Simulation summary

Co$_{3}$Pt (space group #221) (at 5 gigapascals) was studied in SevenNet-l3i5 (machine-learned potential) (remark: without LO-TO splitting), where its highest Γ-point phonon frequency equals 234 cm-1. BaSrHfZrO6 (space group F-43m) was studied in GGA-PBEsol, where its theoretical energy gap equals 3.4 eV.